Computed values

Crystal  Space group  Method  Incompressibility [GPa]  measured
Zr  Fm-3m  PET-MAD-S 1.6 (machine-learned potential)  73  Zr (hexagonal, P63/mmc): bulk modulus 91 GPa
LaAl₂B  P6₂22  SevenNet-l3i5 (machine-learned potential)  71  -
Ti₃Co₃Ge₂Si  P6̄2m  MACE-MPA-0 (machine-learned potential)  182  -
NaSbTe₂  R3̄m  PET-OMat-S (machine-learned potential)  28  -